Computed values

Within r2SCAN+rVV10 with HSE06 band edges, zirconium at the lanthanum position in LaSbS<sub>2</sub>Br<sub>2</sub> (P2<sub>1</sub>/c) (reduced coordinates (0.38, 0.62, 0.26), position 4e) is found to have an ε(1+/0) − E<sub>v</sub> of 2.13 eV, a donor ionization energy (1+/0) of 0.86 eV, an acceptor ionization energy (0/1-) of 2.53 eV and an E<sub>c</sub> − ε(0/1-) of 0.46 eV.
An excess electron self-trapped as a small polaron in CuAlTeS (Cc) was studied in DFT-r2SCAN (remark: no self-trapped carrier was found), where its energy gain of the trapped state over the delocalized state equals 0.00 eV.
Within r2SCAN+rVV10 with HSE06 band edges, Tm vacancy in CsTmZnTe3 (Cmcm) (in the growth that favours it most) (remark: further charges may be stable) is found to have a formation energy ΔE<sub>f</sub> with the Fermi level at the center of the bandgap of 1.00 eV.
Within r2SCAN+rVV10, the (112) facet of Ag<sub>2</sub>HgSiTe<sub>4</sub> (I-42m) (top layer 2 Te, then Te, from the bulk band edges) is found to have a conduction band minimum below the vacuum level of 5.01 eV.
The (103) facet of low-temperature LaIr<sub>2</sub>Si<sub>2</sub> (top layer Ir, then Si) was studied in DFT-r2SCAN, where its outward shift δz of outer Ir atoms with respect to mid-slab equals -0.40 Å.
An oxygen vacancy in BaTa<sub>2</sub>O<sub>6</sub> (P-31m) was studied in r2SCAN with HSE06 band edges, where its PL FWHM (300 K, hole capture, initial charge +1) equals 0.78 eV.
Nd on Ag's site in KAgO (I4/mmm) (in the growth that favours it most) was studied in r2SCAN with HSE06 band edges (remark: further charges may be stable), where its formation energy ΔE<sub>f</sub> with the Fermi level at the center of the bandgap equals 4.80 eV.
Within r2SCAN+U, the (111) surface of Sr2NiTeO6 (Fm-3m) (ending in half a plane of Ni over SrO3, from the bulk band edges) is found to have a conduction band minimum below the vacuum level of 2.50 eV.
Interstitial nitrogen in Ca<sub>2</sub>ZnN<sub>2</sub> (I4/mmm) (in the growth regime where the defect forms most readily) was studied in r2SCAN with HSE06 band edges, where its E<sub>f</sub>(q = +1, E<sub>F</sub> = E<sub>VBM</sub>) equals 2.44 eV, its E<sub>f</sub>(q = 0, E<sub>F</sub> = E<sub>VBM</sub>) equals 2.86 eV, its E<sub>f</sub>(q = -1, E<sub>F</sub> = E<sub>VBM</sub>) equals 3.90 eV, its E<sub>f</sub>(q = -2, E<sub>F</sub> = E<sub>VBM</sub>) equals 6.18 eV and its E<sub>f</sub>(q = -3, E<sub>F</sub> = E<sub>VBM</sub>) equals 7.55 eV.
Within r2SCAN with HSE06 band edges, Ga on Ca's site in CaGa2S4 (Fddd) (site 8a at 0.12 0.12 0.12, in the growth that favours it most) is found to have an E<sub>f</sub>(q = +1, E<sub>F</sub> = E<sub>VBM</sub>) of 0.28 eV, an E<sub>f</sub>(q = 0, E<sub>F</sub> = E<sub>VBM</sub>) of 1.65 eV and an E<sub>f</sub>(q = -1, E<sub>F</sub> = E<sub>VBM</sub>) of 3.21 eV.
Within r2SCAN with HSE06 band edges, aluminum at the silicon position in BeCdSi<sub>2</sub>P<sub>4</sub> (I-4) (Wyckoff site 2b, x = 0, y = 0, z = 0.5, growth conditions minimizing the defect formation energy) is found to have a formation energy ΔE<sub>f</sub> with the Fermi level at the center of the bandgap of 0.10 eV.
Interstitial bismuth in rhombohedral Bi<sub>2</sub>Se<sub>3</sub> (in the growth regime where the defect forms most readily) was studied in r2SCAN+rVV10 with HSE06 band edges (remark: further charges may be stable), where its formation energy ΔE<sub>f</sub> with the Fermi level at the center of the bandgap equals 0.46 eV.
Within DFT-HSE06, the (001) facet of SrGaH<sub>5</sub> (Pnma) (top layer H (out of GaH<sub>3</sub>), then GaH<sub>2</sub> (out of GaH<sub>3</sub>) and 2 H, from the bulk band edges) is found to have a conduction band minimum below the vacuum level of 2.20 eV.
The (102) facet of Te<sub>2</sub>O<sub>5</sub> (P2<sub>1</sub>) (top layer TeO, then 3 O) was studied in DFT-r2SCAN, where its outward shift δz of outer Te atoms with respect to mid-slab equals 0.08 Å and its outward shift δz of outer O atoms with respect to mid-slab equals 0.57 Å.
Within r2SCAN+U, the (001) facet of MnVF<sub>5</sub> (C2/c) (top layer half a plane of MnF, then F, from the bulk band edges) is found to have a conduction band minimum below the vacuum level of 4.66 eV.
A hydrogen interstitial in PdSe<sub>2</sub> (P2<sub>1</sub>/c) was studied in r2SCAN+rVV10 with HSE06 band edges (remark: further charges may be stable), where its ε(1+/1-) − E<sub>v</sub> equals 0.66 eV and its E<sub>c</sub> − ε(1+/1-) equals 0.38 eV.
Gallium at the indium position adjacent to zinc at the indium position in bixbyite In<sub>2</sub>O<sub>3</sub> was studied in DFT-HSE06, where its spin magnetic moment in the 0 charge state equals 1 Bohr magnetons and its spin magnetic moment in the -1 charge state equals 0 Bohr magnetons.
Within r2SCAN with HSE06 band edges, a sulfur vacancy in Na<sub>2</sub>Cu<sub>2</sub>ZrS<sub>4</sub> (C2/m) (Wyckoff site 4i, x = 0.2, y = 0, z = 0.2) (remark: further charges may be stable) is found to have an ε(2+/0) − E<sub>v</sub> of 0.65 eV and an E<sub>c</sub> − ε(2+/0) of 0.08 eV.
The (010) facet of Ga<sub>4</sub>GeS<sub>7</sub> (Pc) (top layer GaS, then Ge) was studied in DFT-r2SCAN, where its outward shift δz of outer Ga atoms with respect to mid-slab equals -1.92 Å and its outward shift δz of outer S atoms with respect to mid-slab equals -0.09 Å.
The (111) surface of LaAuOSe (Cmme) (ending in half a plane of Au over Se, from the bulk band edges) was studied in DFT-r2SCAN, where its ionization potential (IP) equals 5.07 eV.
Within DFT-HSE06, the (103) facet of Cu<sub>2</sub>MgSnTe<sub>4</sub> (I-4) (top layer Te, then Cu, from the bulk band edges) is found to have an ionization potential (IP) of 5.59 eV.
Within DFT-r2SCAN, Mo<sub>i</sub> migration in zinc-blende InP (q = +1, unpaired electrons: 5) (remark: The test that the top is a first-order saddle didn't settle) is found to have a 3D migration barrier of 1.00 eV.
Within r2SCAN+rVV10, the (100) facet of GeTe<sub>2</sub> (C2/c) (top layer Te, then Ge) is found to have an outward shift δz of outer Te atoms with respect to mid-slab of 0.10 Å.
The (0001) facet of ThAuSi (P-6m2) (top layer half a plane of Th, then AuSi) was studied in DFT-r2SCAN, where its surface energy γ equals 1.86 J/m^2.